Calculated properties

compound	symmetry	method	remark	result
rhombohedral Ti3PtTa2	#166	r2SCAN	-	mass density 11.53 g/cm³; average nearest-neighbour interatomic distance 2.731 Å; unit-cell edge length a 5.284 Å; lattice constant c 12.52 Å; mean Ti-site bond distance (CN = 6) 2.623 Å
cubic InCuFeTi	#216	r2SCAN	not the ground state; doubtful	mass density 7.777 g/cm³; average nearest-neighbour interatomic distance 2.694 Å; unit-cell edge length a 6.222 Å; mean Fe-site bond distance (CN = 8) 2.694 Å